Task: estimate the PET-MAD-S 1.6+D3(BJ) (machine-learned potential) result for BInN2 (#115) (3 GPa).
Answer: volume 9.7 Å^3/atom

Q: What does PET-OMAD-S+D3(BJ) (machine-learned potential) give for Hf2S2Se4Sn (#156) (-3% (0001) biaxial strain)?
A: The ΔE vs. the undeformed cell is 17.95 meV/atom and the average in-plane stress (tensile positive) is -4.474 GPa.